Computed values

formula; symmetry; case; theory; remark; result
orthorhombic Ag₅BaZn₂; No. 71; (010) surface, 11.4 Å thick; WC; -; D(E) averaged from about 0.2 eV below to about 0.2 eV above EF 0.424 states/eV per atom
YFe2Ge2; I4/mmm; (100) surface, 3.9 Å film; DFT-PBEsol; -; "D(E) averaged from about 0.2 eV below to about 0.2 eV above EF 0.878 states/eV per atom; near-EF spin polarization -34.83 %; max. atomic spin moment ms 1.556 Bohr magnetons"
orthorhombic NbTa₂W₃; No. 65; (010) surface, 13.6 Å thick; r²SCAN+D3(BJ); -; D(E) averaged from about 0.2 eV below to about 0.2 eV above EF 0.798 states/eV per atom
NbGe; P213; -; HISS; -; D(E) averaged from about 0.2 eV below to about 0.2 eV above EF 0.292 states/eV per atom
NbCu2; -; (110) film, about 10 Å thick ({100} on the underlying cubic axes); vdW-DF-cx; -; D(E) averaged from about 0.2 eV below to about 0.2 eV above EF 0.727 states/eV per atom
tetragonal CHf₃N₄Zr₂; No. 107; (110) surface, 6.8 Å thick; DFT (r2SCAN); doubtful; D(E) averaged from about 0.2 eV below to about 0.2 eV above EF 0.234 states/eV per atom
Ag5Cu4; P-3m1; (10-11) surface, 9.5 Å film; DFT-PBEsol; -; D(E) averaged from about 0.2 eV below to about 0.2 eV above EF 0.282 states/eV per atom
tetragonal Si₃VW₄; No. 140; (101) surface, 10.7 Å thick; rev-vdW-DF2; -; D(E) averaged from about 0.2 eV below to about 0.2 eV above EF 0.736 states/eV per atom
SnSi3C; Imm2; (010) surface, 7.5 Å film; hybrid DFT (HSE06); -; D(E) averaged from about 0.2 eV below to about 0.2 eV above EF 0.116 states/eV per atom
orthorhombic Rh₅RuY₆; No. 65; (010) surface, 21.5 Å thick; DFT-PBEsol; -; D(E) averaged from about 0.2 eV below to about 0.2 eV above EF 0.554 states/eV per atom
hexagonal AgPd₃; No. 194; (0001) surface, 6.9 Å thick; SOGGA; -; D(E) averaged from about 0.2 eV below to about 0.2 eV above EF 1.418 states/eV per atom
monoclinic Cr₃Pd₇; No. 12; -; r²SCAN+rVV10; not the ground state; "D(E) averaged from about 0.2 eV below to about 0.2 eV above EF 0.981 states/eV per atom; near-EF spin polarization 67.98 %; max. atomic spin moment ms 3.509 Bohr magnetons"
Ca₄NSn₂; -; film, in (001) orientation,, ~7 Å thick, indexed on the ordered crystal's axes, outermost Ca replaced by Sr; DFT-PBEsol; -; D(E) averaged from about 0.2 eV below to about 0.2 eV above EF 0.755 states/eV per atom
WGe2; I4/mmm; (101) surface, 12.3 Å film; r²SCAN+SOC; -; D(E) averaged from about 0.2 eV below to about 0.2 eV above EF 0.379 states/eV per atom
rhombohedral Mo₃Ta₂; No. 166; -; AM05; -; D(E) averaged from about 0.2 eV below to about 0.2 eV above EF 0.475 states/eV per atom
orthorhombic Mo₄NbW; No. 35; (010) surface, 8.9 Å thick; HSE12s+SOC; -; D(E) averaged from about 0.2 eV below to about 0.2 eV above EF 0.656 states/eV per atom
tetragonal Cr₄V₅; No. 139; -; r²SCAN+rVV10; -; D(E) averaged from about 0.2 eV below to about 0.2 eV above EF 0.956 states/eV per atom
rhombohedral AgRu₂Y₄; No. 166; (101̄1) surface, 8.2 Å thick; vdW-DF3-opt2; -; D(E) averaged from about 0.2 eV below to about 0.2 eV above EF 0.819 states/eV per atom
AgInBi; Immm; -; r²SCAN+SOC; -; D(E) averaged from about 0.2 eV below to about 0.2 eV above EF 0.403 states/eV per atom
SrPt2In3; Cmcm; (110) surface, 20.2 Å film; DFT-PBEsol; doubtful; D(E) averaged from about 0.2 eV below to about 0.2 eV above EF 0.394 states/eV per atom
CaZnGe; P-62m; (10-10) surface, 11.9 Å film; BEEF-vdW; -; D(E) averaged from about 0.2 eV below to about 0.2 eV above EF 0.258 states/eV per atom
CaNiRuGe2; I-4m2; (100) surface, 4.0 Å film; DFT (r2SCAN); -; D(E) averaged from about 0.2 eV below to about 0.2 eV above EF 0.571 states/eV per atom
hexagonal Bi₂PdSn₃Sr₃; No. 189; (101̄0) surface, 21.2 Å thick; WC; -; D(E) averaged from about 0.2 eV below to about 0.2 eV above EF 0.409 states/eV per atom
RhPt4Al5; P4/m; (101) surface, 11.3 Å film; HISS; -; D(E) averaged from about 0.2 eV below to about 0.2 eV above EF 0.252 states/eV per atom
Sc4CNO2; I4/mmm; -; DFT (r2SCAN); -; D(E) averaged from about 0.2 eV below to about 0.2 eV above EF 0.182 states/eV per atom
rhombohedral Mo₃Ta₄; No. 166; (0001) surface, 13.1 Å thick; DFT-PBEsol; -; D(E) averaged from about 0.2 eV below to about 0.2 eV above EF 0.838 states/eV per atom
Mg3RhAg2; P-3m1; (10-10) surface, 11.8 Å film; mTASK; -; D(E) averaged from about 0.2 eV below to about 0.2 eV above EF 0.329 states/eV per atom
tetragonal IrMgSc₂; No. 123; (110) surface, 8.8 Å thick; DFT (r2SCAN); -; D(E) averaged from about 0.2 eV below to about 0.2 eV above EF 0.713 states/eV per atom
tetragonal Pd₄Ti₃; No. 139; -; DFT-PBEsol; -; D(E) averaged from about 0.2 eV below to about 0.2 eV above EF 0.955 states/eV per atom
Co₂Pt; -; film, in (110) orientation,, film thickness ~7 Å, {100}-oriented with respect to the parent cubic axes, Rh in place of the outermost Co; DFT-PBEsol; -; "D(E) averaged from about 0.2 eV below to about 0.2 eV above EF 1.430 states/eV per atom; near-EF spin polarization -16.47 %; max. atomic spin moment ms 1.871 Bohr magnetons"
monoclinic MoNb₂Se₆; No. 12; 2D form, 2 ML; HSE06+D3(BJ); -; D(E) averaged from about 0.2 eV below to about 0.2 eV above EF 0.196 states/eV per atom
GeMnZr; -; film, in (001) orientation,, slab thickness of about 14 Å, surface indexed in the ordered cell; hybrid DFT (HSE06); -; "D(E) averaged from about 0.2 eV below to about 0.2 eV above EF 0.379 states/eV per atom; near-EF spin polarization -23.84 %; max. atomic spin moment ms 3.406 Bohr magnetons"